DFT results

r2SCAN gives hexagonal Sc$_{6}$CoSb$_{2}$ [P$\bar{6}$2m, no. 189] (remark: metallic, and in good metals electrons carry most of the heat) a Pugh's ratio B/G of 1.68, a longitudinal wave speed c$_{L}$ of 5.39 km s⁻¹, a speed of sound (transverse waves) of 3.11 km s⁻¹, a Debye velocity of 3.45 km s⁻¹, a Debye temperature of 367 K and an amorphous limit of the lattice thermal conductivity of 0.82 W/(m K).